| formula | space group | method | remark | wavenumber of the lowest-lying optical phonon at the Brillouin zone centre (negative if imaginary) [1/cm] | average electronic part of the relative permittivity | direction-averaged n(0) |
|---|---|---|---|---|---|---|
| rhombohedral S3 Se1 Sn2 Zn2 | R3m | r2SCAN | doubtful: it relaxed to a cell whose proportions differ from the given one's by over 8% | 13.99 | 6.252 | 2.500 |